Computed values

According to r²SCAN, F on O's site in amorphous InGaZnO4 (cooled at 3 K/ps) (charge -1, as a fluoride ion, with two electrons trapped near it, with F bonded to Ga at 1.97 Å, In at 2.18 Å) (remark: a learned potential made the glass; the ion has left its site, so it's more like an interstitial near a neutral vacancy) has a highest harmonic frequency from a partial Hessian of the defect atoms only of 399 1/cm and a Bader charge on that F atom of -0.80 e.
At the LAK + Boltzmann transport with a constant mean free path level, WGe₂ (space group #62) (relaxed using the r2SCAN functional, b the shortest axis and c the longest) (remark: the same calculation in r2SCAN missed its lab check) shows an apparent carrier density 1/(e·abs(⟨R_H⟩)) at 295 K of 0.698 ×10²² cm⁻³ and a μ_H/λ at 295 K (mean free path λ in nm) of 1.11 cm²/Vs.
At the r²SCAN level, a Ga atom (bonded to 4 O; to 5 O without the defect; 2.16 Å from the defect) at an O vacancy (charge +2; the missing O was bonded to 1 In and 2 Ga; nearest metals In at 1.8 Å, Ga at 1.9 Å, Ga at 2.2 Å, Ga at 3.5 Å and Zn at 3.7 Å) in amorphous In-Ga-Zn oxide (In:Ga:Zn = 1:2:1) (remark: such values missed their lab check; a learned potential made the glass; includes a lasting rearrangement of the glass) shows a ⁷¹Ga quadrupolar coupling constant C_Q of -11.0 MHz and an EFG tensor asymmetry of 0.64.
According to ωB97M-V//ωB97X-D3(BJ), the gas-phase dissociation Fe(iPr-amd)⁺ → Fe⁺ + iPr-amd (iPr-amd: N,N'-diisopropylacetamidinato) (remark: not checked against measurements; a ground state's spin is unsure) has an E_diss at 0 K of 5.12 eV.
According to scalar-relativistic r2SCAN, an isolated pair of neutral Cd and Re atoms (lowest electronic state found, the interaction energy over the bare nuclei's repulsion) (remark: not checked against measurements; lacks spin-orbit coupling, which matters here) has a Coulomb screening function at an internuclear distance of 1.8 Å of 0.000350, a Coulomb screening function at an internuclear distance of 2 Å of 0.000168, a Coulomb screening function at an internuclear distance of 2.2 Å of 6.95e-05, a Coulomb screening function at an internuclear distance of 2.4 Å of 2.41e-05, a Coulomb screening function at an internuclear distance of 2.6 Å of 2.8e-06 and a Coulomb screening function at an internuclear distance of 2.8 Å of -8.02e-06.
According to r2SCAN on r2SCAN+rVV10 geometries, a surface Ga atom (bonded to 3 As, and to N of the adsorbate; 0.4 Å below the adsorbate-free surface's top heavy atom) beside intact adsorbed pyridine on clean (110)-oriented GaAs surface (surface coverage 0.74 nm⁻²) has a Bader charge on Ga in the ground state of 0.84 e and a Bader charge on core-ionised Ga, counting the hole's positive charge of 0.81 e.
According to r2SCAN-D4//ωB97X-D3(BJ), gaseous HfCp(NMe2) (name: (cyclopentadienyl)(dimethylamido)hafnium) has an E_el(S = 1) − E_el(S = 0) of -0.01 eV.
At the r²SCAN level, H in an interstitial position in ferroelectric orthorhombic HfO₂ (charge +1, C1 symmetry, local vibrational mode: the 2nd highest of 3, a bend or wag of H across its bond to O) shows a ν_harm of 974 1/cm and a harmonic wavenumber after ¹⁶O → ¹⁸O isotopic substitution of one oxygen atom 0.97 Å from the defect's hydrogen of 971 1/cm.
According to PBEsol, rutile TiO₂ codoped with 1 Er_Ti and 1 F_O per 8 f.u. (lowest-energy config. found, zero-stress cell, s.g. Cm, ideal-rutile axes a ≤ b, monodomain, const. strain, 0 K) (remark: the same calculation in r2SCAN+rVV10 missed its lab check; undoped rutile TiO2 comes out much too soft) has a minimum principal static relative permittivity of 42.3, a middle eigenvalue of the static dielectric tensor of 76.0 and a largest eigenvalue of the static dielectric tensor of 106.
At the HSE06 level, an In vacancy with added H near the interface of amorphous HfO2 on amorphous In2O3 (3.0 Å into the amorphous In2O3 from interface 1) (remark: one site in one model; its depth differs with its charge; this method missed its lab check) shows an isotropic O-17 hyperfine coupling constant of the atom with the largest spin density, charge state +2 of -40.3 MHz.
At the ωB97M-V//ωB97X-D3(BJ) level, gaseous LaH(vinyl)2 (name: hydridodivinyllanthanum) shows a weight of La-centered 6s orbitals in the relaxed anion's excess-electron orbital of 40 %, a weight of La-centered 5d orbitals in the relaxed anion's excess-electron orbital of 29 %, a weight of the relaxed anion's excess-electron orbital outside the span of the occupied free-atom shells of 26 % and an RMS radius of the excess-electron orbital in the relaxed anion of 3.0 Å.
According to PBE0-D3(BJ), the gas-phase reaction SbEtCl2 → SbCl2 + Et has a bond dissociation enthalpy at 298 K of 229.0 kJ/mol and a reaction entropy at 298 K and 1 bar of 188 J/(mol K).
At the harmonic transition-state theory on optB88-vdW//rev-vdW-DF2 level, the reaction NbCp(CO)* → Nb(CO)* + (Cp)* on Si-terminated NbSi2(10-12) (remark: the same calculation in rev-vdW-DF2 missed its lab check on barriers; the surface itself rearranges; the barrier may be too low, as DFT didn't follow the whole path) shows a log10 of the forward rate constant in s⁻¹ at 200 °C of -17.1, a log10 of the forward rate constant in s⁻¹ at 300 °C of -11.8, a log10 of the forward rate constant in s⁻¹ at 400 °C of -8.0 and a log10 of the reverse rate constant in s⁻¹ at 300 °C, per site at unit coverages of 0.9.
According to ωB97M-V//ωB97X-D3(BJ), the gas-phase dissociation HfCl3(NHtBu) → HfCl3 + NHtBu (remark: not checked against measurements) has a bond dissociation energy at 0 K of 4.57 eV.
According to r2SCAN+rVV10, an unsupported ultrathin film of alpha-phase Ga₂O₃ (corundum, R3̄c) consisting of 6 cation layers parallel to (0001) (hkl in the 5.0 × 5.0 × 13.4 Å cell setting, 1 HF/22 Å² adsorbed on each face) (remark: not checked against measurements) has a vertical distance from cation layer 1 to cation layer 2, counted from the surface and averaged over the upper and lower faces of 2.062 Å, a vertical distance from cation layer 2 to cation layer 3, counted from the surface and averaged over the upper and lower faces of 2.288 Å and a vertical distance from cation layer 3 to cation layer 4, counted from the surface and averaged over the upper and lower faces of 2.236 Å.
According to rev-vdW-DF2//r2SCAN+rVV10, the reaction [C4H9S]* + HfCl4 → Cl* + [C4H9S]HfCl3 at a full inhibitor layer of butanethiol (bound by BuSH + OH* → C4H9S* + H2O; 4.1 per nm²) on amorphous MoO₃ with an OH density of 4.1 nm⁻², as a model of native Mo oxide (simulation cell cross-section 1.46 nm²) (remark: not checked against measurements; one patch of a glass that a learned potential made; the separated products may be too high) has a ΔE_rxn (separated reactants → separated products) of 0.94 eV.